DFT results

formula & space group & theory & formation energy [eV atom⁻¹] \\
\hline
Br2 Cs1 In1 S1 & #64 & r2SCAN+rVV10 & -1.3 \\
S4 Si1 Tl4 & #9 & r2SCAN+rVV10 & -0.6 \\
Al3 Be1 Ca1 & #107 & r2SCAN & -0.2 \\
Al6 Ti1 W1 & #123 & r2SCAN & -0.3 \\
RbBi2F7 & C2/m & r2SCAN & -2.7 \\
K2 O6 W1 Zr1 & #225 & r2SCAN & -2.8 \\
Al1 Li1 Si2 Sr2 & #72 & r2SCAN & -0.5 \\
Ba1 Zn5 & #63 & r2SCAN & -0.3 \\
K1 Sn2 & #194 & r2SCAN & -0.2 \\
B2 Ru2 Y1 & #180 & r2SCAN & -0.5 \\
K2NiF4-type Sr2CoO4 & - & r2SCAN & -2.3 \\
lanthanum trihydride & #225 & r2SCAN+rVV10 & -0.7 \\